Within DFT-r2SCAN, ThAl4 in I4/mmm is found to have a ρ of 5.57 g/cm3, an energy relative to the most stable decomposition products of 59 meV/atom, an E_coh of 4.35 eV atom⁻¹ and a DOS at E_F of 0.52 per eV per atom.
tetragonal La₃ThN₄ in P4/mmm, tetragonal was studied in DFT-PBE, where its ρ equals 7.99 g/cm3, its E_coh equals 6.39 eV atom⁻¹ and its DOS at E_F equals 0.23 per eV per atom.
Within DFT-r2SCAN, LuTa8Ru in P4/nmm is found to have a ρ of 15.48 g/cm3, an energy relative to the most stable decomposition products of 33 meV/atom, an E_coh of 7.54 eV atom⁻¹ and a DOS at E_F of 1.05 per eV per atom.
monoclinic Ba₂CaF₆ in P2₁/c, monoclinic was studied in r2SCAN+rVV10, where its ρ equals 4.91 g/cm3 and its E_coh equals 5.55 eV atom⁻¹.
Within DFT-r2SCAN, rhombohedral LaLuAl₂O₆ in R3, rhombohedral is found to have a ρ of 7.32 g/cm3, an energy relative to the most stable decomposition products of 58 meV/atom and an E_coh of 6.81 eV atom⁻¹.
Within DFT-r2SCAN, orthorhombic LuIr₂B₂ in Fddd, orthorhombic is found to have a ρ of 13.54 g/cm3, an energy relative to the most stable decomposition products of 15 meV/atom, an E_coh of 6.98 eV atom⁻¹ and a DOS at E_F of 0.36 per eV per atom.
Within DFT-PBE, tetragonal RbLi₅O₃ in P4/mmm, tetragonal is found to have a ρ of 2.76 g/cm3, an energy relative to the most stable decomposition products of 100 meV/atom and an E_coh of 3.60 eV atom⁻¹.
Within r2SCAN+rVV10, CeThO4 in P4/mmm is found to have a ρ of 8.67 g/cm3, an energy relative to the most stable decomposition products of 9 meV/atom and an E_coh of 7.68 eV atom⁻¹.
CsZr2P3 in P-3m1 was studied in r2SCAN+rVV10, where its ρ equals 4.75 g/cm3, its energy relative to the most stable decomposition products equals 94 meV/atom, its E_coh equals 5.05 eV atom⁻¹ and its DOS at E_F equals 0.20 per eV per atom.
Within r2SCAN+rVV10, monoclinic CsRbSc₂O₄ in P2/m, monoclinic is found to have a ρ of 5.07 g/cm3 and an E_coh of 5.62 eV atom⁻¹.
orthorhombic SrRu₂C₂ in Fddd, orthorhombic was studied in DFT-r2SCAN, where its ρ equals 7.42 g/cm3, its E_coh equals 5.99 eV atom⁻¹ and its DOS at E_F equals 0.176 per eV per atom.
Within DFT-PBE, AlB2-type CaB₂ is found to have a ρ of 2.80 g/cm3, an energy relative to the most stable decomposition products of 187 meV/atom, an E_coh of 4.94 eV atom⁻¹ and a DOS at E_F of 0.32 per eV per atom.
Within r2SCAN+rVV10, trigonal NaLiTiF₆ in P312, trigonal is found to have a ρ of 2.97 g/cm3, an energy relative to the most stable decomposition products of 5 meV/atom and an E_coh of 4.95 eV atom⁻¹.
CsCl-type YCu was studied in DFT-r2SCAN, where its ρ equals 6.10 g/cm3, its energy relative to the most stable decomposition products equals 21 meV/atom, its E_coh equals 4.23 eV atom⁻¹ and its DOS at E_F equals 0.53 per eV per atom.
Within DFT-r2SCAN, ilmenite NaBiO₃ is found to have a ρ of 6.49 g/cm3, an energy relative to the most stable decomposition products of -20 meV/atom and an E_coh of 3.65 eV atom⁻¹. In experiments on it, the density is 6.5 g/cm³ (given as relative density).
Within DFT-r2SCAN, tetragonal ZrTa₄C₅ in I4/m, tetragonal is found to have a ρ of 12.71 g/cm3, an energy relative to the most stable decomposition products of 8 meV/atom, an E_coh of 8.32 eV atom⁻¹ and a DOS at E_F of 0.29 per eV per atom.
YNbN2 in Cm was studied in DFT-PBE, where its ρ equals 7.00 g/cm3, its energy relative to the most stable decomposition products equals 48 meV/atom, its E_coh equals 6.80 eV atom⁻¹ and its DOS at E_F equals 0.12 per eV per atom.
Within DFT (LDA), tetragonal OsIr₂B₂ in I4/mmm, tetragonal is found to have a ρ of 18.18 g/cm3 and a DOS at E_F of 0.55 per eV per atom.
Within DFT-r2SCAN, Zr7Pd13 in C2/m is found to have a ρ of 9.69 g/cm3, an energy relative to the most stable decomposition products of 28 meV/atom, an E_coh of 5.42 eV atom⁻¹ and a DOS at E_F of 0.47 per eV per atom.
Within DFT-PBE, orthorhombic Ba₂Si in Pnma, orthorhombic is found to have a ρ of 4.35 g/cm3, an energy relative to the most stable decomposition products of -20 meV/atom, an E_coh of 3.11 eV atom⁻¹ and a DOS at E_F of 0.02 per eV per atom.
Within r2SCAN+rVV10, tetragonal BaBe₂N₂ in I4/mcm, tetragonal is found to have a ρ of 4.57 g/cm3, an energy relative to the most stable decomposition products of -108 meV/atom and an E_coh of 5.11 eV atom⁻¹.
tetragonal YThV₂Si₂ in P4mm, tetragonal was studied in DFT-r2SCAN, where its ρ equals 6.65 g/cm3, its E_coh equals 5.35 eV atom⁻¹ and its DOS at E_F equals 0.456 per eV per atom.
Within DFT-r2SCAN, chalcopyrite ZnSiAs₂ is found to have a ρ of 4.71 g/cm3, an energy relative to the most stable decomposition products of -106 meV/atom and an E_coh of 3.25 eV atom⁻¹. As measured, it has a density of 4.69 g/cm³ (298 K, pycnometry).
Within r2SCAN+rVV10, 3C-SiC in F-43m is found to have a ρ of 3.23 g/cm3, an energy relative to the most stable decomposition products of -324 meV/atom and an E_coh of 6.59 eV atom⁻¹. In experiments on SiC (F-43m), the density is 3.18 g/cm³ (β, whiskers) and the cohesive energy is 6.15 eV per atom (zincblende).
Within DFT-PBE, trigonal CeZrRe₃Os in P-3m1, trigonal is found to have a ρ of 14.94 g/cm3, an E_coh of 7.34 eV atom⁻¹ and a DOS at E_F of 1.04 per eV per atom.
rhombohedral MoO₃ in R3c, rhombohedral was studied in r2SCAN+rVV10, where its ρ equals 4.66 g/cm3, its energy relative to the most stable decomposition products equals 16 meV/atom and its E_coh equals 5.72 eV atom⁻¹. Measurements on MoO3 (Pnma) find a density of 4.7 g/cm³ (298 K). Measurements on MoO3 (rhombic, Pnma) find a cohesive energy of 5.5367 eV per atom (0 K).
Within r2SCAN+rVV10, Pb2(HF2)(PF6)F2 in P-1 is found to have a ρ of 5.91 g/cm3, an energy relative to the most stable decomposition products of -10 meV/atom and an E_coh of 4.13 eV atom⁻¹.
Within DFT-r2SCAN, rhombohedral CuRh₃Te₆ in R-3, rhombohedral is found to have a ρ of 8.17 g/cm3, an energy relative to the most stable decomposition products of 41 meV/atom, an E_coh of 3.77 eV atom⁻¹ and a DOS at E_F of 0.44 per eV per atom.
Within DFT-PBE, tetragonal TaMoN in P4/nmm, tetragonal is found to have a ρ of 12.90 g/cm3, an energy relative to the most stable decomposition products of -2 meV/atom, an E_coh of 7.33 eV atom⁻¹ and a DOS at E_F of 0.25 per eV per atom.
Within DFT-r2SCAN, cubic KNa₃O₂ in Pn-3m, cubic is found to have a ρ of 2.40 g/cm3, an energy relative to the most stable decomposition products of 88 meV/atom and an E_coh of 2.85 eV atom⁻¹.
Li2MgGeSe4 in Pmn21 was studied in r2SCAN+rVV10, where its ρ equals 3.71 g/cm3, its energy relative to the most stable decomposition products equals 1 meV/atom and its E_coh equals 3.53 eV atom⁻¹. Experiment gives Li2MgGeSe4 (orthorhombic) a density of 3.686 g/cm³ (single crystal, 153 K, calculated from X-ray cell).
Within r2SCAN+U, trigonal LaBiNiO₆ in P312, trigonal is found to have a ρ of 6.82 g/cm3.